Simulation summary

r2SCAN run on CsF₆MgMnRb (space group Pmmm) finished: mean distance from Cs to its 12 nearest neighbours = 2.993 Å